Computed values

BaAs2B2O7 (space group R32)
functional: PET-OMAD-S (machine-learned potential)
volume: 12.9 Å³ per atom